Computed values

Ba2CN2Br2 (space group C2/m), (0 1 0) slab, 6.9 Å film; hybrid DFT (HSE06); mean nearest-neighbour (NN) spacing 2.203 angstrom; slab thickness d between the centres of the outermost atoms 5.205 angstrom; shortest interatomic distance 1.226 angstrom
Ca2AuGa (space group Amm2), (0 1 0) slab, 8.2 Å film; DFT (r2SCAN); mean nearest-neighbour (NN) spacing 2.809 angstrom; slab thickness d between the centres of the outermost atoms 6.299 angstrom; shortest interatomic distance 2.512 angstrom
Sc3Pt2In (space group P4/mmm), (1 0 1) slab, 9.4 Å film; DFT (r2SCAN); mean nearest-neighbour (NN) spacing 2.746 angstrom; slab thickness d between the centres of the outermost atoms 7.987 angstrom; shortest interatomic distance 2.614 angstrom
MgHg4STe4 (space group I-4m2), (1 0 0) slab, 4.5 Å film; hybrid DFT (HSE06); mean nearest-neighbour (NN) spacing 2.671 angstrom; slab thickness d between the centres of the outermost atoms 3.730 angstrom; shortest interatomic distance 2.464 angstrom
Cu5In (space group P-62m), (10-10) slab, 7.9 Å film; DFT (r2SCAN); mean nearest-neighbour (NN) spacing 2.486 angstrom; slab thickness d between the centres of the outermost atoms 6.368 angstrom; shortest interatomic distance 2.406 angstrom
Sc2Zn (space group I4/mmm), (1 0 0) slab, 8.1 Å film; DFT (r2SCAN); mean nearest-neighbour (NN) spacing 2.854 angstrom; slab thickness d between the centres of the outermost atoms 6.628 angstrom; shortest interatomic distance 2.798 angstrom
La2FePdO6 (space group R-3), (11-20) slab, 5.6 Å film; DFT (r2SCAN) (remark: not the ground state); mean nearest-neighbour (NN) spacing 1.980 angstrom; slab thickness d between the centres of the outermost atoms 4.776 angstrom; shortest interatomic distance 1.756 angstrom
Sc6Au5Ag (space group Cmmm), (0 1 0) slab, 7.2 Å film; DFT (r2SCAN); mean nearest-neighbour (NN) spacing 2.846 angstrom; slab thickness d between the centres of the outermost atoms 4.841 angstrom; shortest interatomic distance 2.751 angstrom
BaCuSn3 (space group I4mm), (1 0 0) slab, 9.8 Å film; DFT (PBEsol); mean nearest-neighbour (NN) spacing 2.798 angstrom; slab thickness d between the centres of the outermost atoms 7.449 angstrom; shortest interatomic distance 2.543 angstrom
SrCoRuGe2 (space group I-4m2), (1 0 0) slab, 6.2 Å film; DFT (r2SCAN); mean nearest-neighbour (NN) spacing 2.511 angstrom; slab thickness d between the centres of the outermost atoms 4.489 angstrom; shortest interatomic distance 2.288 angstrom
Ti4Co5Ag (space group P4/mmm), (1 1 0) slab, 8.4 Å film; DFT (r2SCAN); mean nearest-neighbour (NN) spacing 2.394 angstrom; slab thickness d between the centres of the outermost atoms 6.453 angstrom; shortest interatomic distance 2.226 angstrom
Ta2NbAl2, (100) film, about 14 Å thick (on the ordered crystal's own axes), with In for the outermost Al; DFT (PBEsol); mean nearest-neighbour (NN) spacing 2.626 angstrom; out-of-plane distance between the outermost atoms 13.20 angstrom; distance from a substituted site to the nearest host atom in the film 2.748 angstrom
FeCoNi, (001)-oriented film, about 11 Å thick (on the ordered crystal's own axes), with Al for the outermost Fe; DFT (PBEsol); mean nearest-neighbour (NN) spacing 2.397 angstrom; out-of-plane distance between the outermost atoms 9.926 angstrom; distance from a substituted site to the nearest host atom in the film 2.419 angstrom
Sr3Ca4, (101)-oriented film, about 9 Å thick ({710} on the underlying cubic axes), with La for the outermost Ca; DFT (PBEsol); mean nearest-neighbour (NN) spacing 3.741 angstrom; out-of-plane distance between the outermost atoms 7.387 angstrom; distance from a substituted site to the nearest host atom in the film 3.567 angstrom
Ga3Al2N2Sb3 (space group Cm), (0 1 0) slab, 3.8 Å film; DFT (r2SCAN); mean nearest-neighbour (NN) spacing 2.163 angstrom; slab thickness d between the centres of the outermost atoms 3.885 angstrom; shortest interatomic distance 1.847 angstrom
Fe2P2O7 (space group C2/m), (0 1 0) slab, 8.0 Å film; DFT (r2SCAN); mean nearest-neighbour (NN) spacing 1.616 angstrom; slab thickness d between the centres of the outermost atoms 6.718 angstrom; shortest interatomic distance 1.513 angstrom
AlB2-type HfB2, (11-20) slab, 9.4 Å film; DFT (r2SCAN); mean nearest-neighbour (NN) spacing 2.006 angstrom; slab thickness d between the centres of the outermost atoms 7.960 angstrom; shortest interatomic distance 1.728 angstrom
Y2PdGa (space group P4/mmm), (110) surface, 12.4 Å film; DFT (r2SCAN); mean nearest-neighbour (NN) spacing 2.963 angstrom; slab thickness d between the centres of the outermost atoms 10.15 angstrom; shortest interatomic distance 2.810 angstrom
Ca2Cu4SiGe (space group P-3m1), (10-10) slab, 7.1 Å film; DFT (r2SCAN); mean nearest-neighbour (NN) spacing 2.496 angstrom; slab thickness d between the centres of the outermost atoms 5.585 angstrom; shortest interatomic distance 2.310 angstrom
FeBi2F8 (space group C2/m), (0 0 1) slab, 8.8 Å film; hybrid DFT (HSE06); mean nearest-neighbour (NN) spacing 2.096 angstrom; slab thickness d between the centres of the outermost atoms 7.274 angstrom; shortest interatomic distance 2.017 angstrom
ZnP2 (space group Pna21), (100) surface, 4.6 Å film; hybrid DFT (HSE06); mean nearest-neighbour (NN) spacing 2.224 angstrom; slab thickness d between the centres of the outermost atoms 2.752 angstrom; shortest interatomic distance 2.170 angstrom
Pt3Au2Cu4 (space group C2/m), (1 0 0) slab, 4.0 Å film; DFT (r2SCAN); mean nearest-neighbour (NN) spacing 2.569 angstrom; slab thickness d between the centres of the outermost atoms 2.779 angstrom; shortest interatomic distance 2.509 angstrom
CaHgBr2 (space group R-3m), (11-20) slab, 6.2 Å film; hybrid DFT (HSE06); mean nearest-neighbour (NN) spacing 3.002 angstrom; slab thickness d between the centres of the outermost atoms 4.359 angstrom; shortest interatomic distance 2.736 angstrom
V4SnC2Se (space group P-6m2), (11-20) slab, 6.2 Å film; DFT (r2SCAN); mean nearest-neighbour (NN) spacing 2.146 angstrom; slab thickness d between the centres of the outermost atoms 5.981 angstrom; shortest interatomic distance 1.942 angstrom
ThZn4 (space group I4/mmm), (1 0 0) slab, 6.3 Å film; DFT (r2SCAN); mean nearest-neighbour (NN) spacing 2.622 angstrom; slab thickness d between the centres of the outermost atoms 4.288 angstrom; shortest interatomic distance 2.389 angstrom
YPd2Ge2 (space group I4/mmm), (1 0 0) slab, 8.4 Å film; DFT (r2SCAN); mean nearest-neighbour (NN) spacing 2.575 angstrom; slab thickness d between the centres of the outermost atoms 6.811 angstrom; shortest interatomic distance 2.448 angstrom
W4C3 (space group R-3m), (11-20) slab, 4.5 Å film; DFT (r2SCAN); mean nearest-neighbour (NN) spacing 2.042 angstrom; slab thickness d between the centres of the outermost atoms 3.257 angstrom; shortest interatomic distance 2.006 angstrom
Co4PtAl5 (space group P4/mmm), (1 1 0) slab, 4.0 Å film; DFT (PBEsol); mean nearest-neighbour (NN) spacing 2.431 angstrom; slab thickness d between the centres of the outermost atoms 2.267 angstrom; shortest interatomic distance 2.419 angstrom
La2Pd2Au3 (space group C2/m), (0 0 1) slab, 20.1 Å film; DFT (r2SCAN); mean nearest-neighbour (NN) spacing 2.863 angstrom; slab thickness d between the centres of the outermost atoms 19.36 angstrom; shortest interatomic distance 2.773 angstrom
BaPdP (space group P-6m2), (11-20) slab, 8.3 Å film; DFT (r2SCAN); mean nearest-neighbour (NN) spacing 2.647 angstrom; slab thickness d between the centres of the outermost atoms 6.523 angstrom; shortest interatomic distance 2.323 angstrom
CaNbO3 (space group R3c), (11-20) slab, 5.6 Å film; DFT (r2SCAN); mean nearest-neighbour (NN) spacing 1.982 angstrom; slab thickness d between the centres of the outermost atoms 4.784 angstrom; shortest interatomic distance 1.851 angstrom
VRu4Ge3 (space group I4/mmm), (1 0 0) slab, 10.6 Å film; DFT (r2SCAN); mean nearest-neighbour (NN) spacing 2.512 angstrom; slab thickness d between the centres of the outermost atoms 9.088 angstrom; shortest interatomic distance 2.435 angstrom